DFT results

- olivine-type Ca$_{2}$SiSe$_{4}$, Li dopant on a Ca site ($\mathrm{Li_{Ca}}$), Wyckoff position 4c at (0.23, 0.25, 0.48), growth conditions giving the defect its lowest formation energy: r2SCAN+rVV10 with HSE06 band edges (remark: further charges may be stable) formation energy with Fermi level at valence band top (charge +1) 1.43 eV, formation energy with Fermi level at valence band top (charge 0) 0.83 eV, formation energy with Fermi level at valence band top (charge -1) 1.65 eV
- N3 W1 Y1(001) slab in P2$_{1}$/m, no. 11, N termination above W: r2SCAN outer atoms move out from slab middle (N) 0.02 Å
- Ge1 O4 Si1(01$\bar{1}$1) slab in P3$_{1}$21, no. 152, half a layer of GeO$_{2}$ termination above GeO$_{2}$ and Si: r2SCAN filled surface states above valence top 1.05 eV, empty surface states below conduction bottom 0.50 eV, tensile surface stress averaged over directions 1.3 N/m
- Mg3Nb2O8 in Cmce, Mg vacancy, site 8e at 0.25 0.13 0.25, in the growth that favours it most: r2SCAN with HSE06 band edges formation energy with Fermi level at valence band top (charge +1) 2.99 eV, formation energy with Fermi level at valence band top (charge -1) 6.14 eV, formation energy with Fermi level at valence band top (charge -2) 7.82 eV
- Mn1 Nb1 O6 Sr2(100) slab in I4/m, no. 87, 2 O termination above Sr$_{2}$MnNbO$_{2}$: r2SCAN tensile surface stress averaged over directions -0.4 N/m
- Cd1 Ni2 Pr2(100) slab in P4/mbm, no. 127, half a layer of Cd termination above Ni: r2SCAN surface energy 1.21 J/m2
- Zn3TeSe2 in Cc, interstitial H: DD-RSH-CAM transition level above valence band (+1/-1) 1.62 eV, transition level below conduction band (+1/-1) 1.19 eV
- Au2 In1 Tm2(100) slab in P4/mbm, no. 127, half a layer of In termination above Au: r2SCAN work function 4.21 eV